{"compound": "amorphous InGaZnO4 of low density (4.75 g/cm³)", "system": "Zn atom (neighbours O at 1.81, 1.91 and 2.06 Å; nearest metal In at 2.82 Å; 4.38 Å from the defect) at an O vacancy holding one H (charge 0; as H on metal; the missing O was bonded to 2 In, 1 Ga and 1 Zn; nearest metals Zn at 2.0 Å, Ga at 2.2 Å, In at 2.6 Å, In at 2.9 Å and Ga at 3.2 Å)", "method": "LAK on r²SCAN geometries", "remark": "not checked against measurements; a learned potential made the glass; the isotropic part lacks core polarization; this form is never the stable one in HSE06", "isotropic ⁶⁷Zn hyperfine coupling [MHz]": 12.4, "principal ⁶⁷Zn hyperfine value (smallest in size) [MHz]": 11.8, "principal ⁶⁷Zn hyperfine value (middle in size) [MHz]": 12.2, "principal ⁶⁷Zn hyperfine value (largest in size) [MHz]": 13.3}
{"compound": "amorphous SiO₂ surface with an OH density of 4.1 nm⁻²", "system": "reaction [C8H11O2Si]* + Mo(CO)6 → [C8H11O2Si]Mo(CO)5* + CO at a full inhibitor layer of trimethoxy(phenyl)silane (bound by SiPh(OMe)3 + H* → SiC8H11O2* + CH4O; 2.1 per nm²), less one molecule per cell,, A = 1.45 nm², P = 10 Pa", "method": "transition-state theory on ωB97M-V//r²SCAN+rVV10", "remark": "not checked against measurements; one patch of a glass that a learned potential made; the reference layer relaxed to a lower form; the slab has a lower form; with estimated vibrations", "log10 of the net rate per site in s⁻¹, ignoring competing reactions (150 °C)": -10.7, "log10 of the net rate per site in s⁻¹, ignoring competing reactions (250 °C)": -8.7, "log10 of the net rate per site in s⁻¹, ignoring competing reactions (350 °C)": -7.3}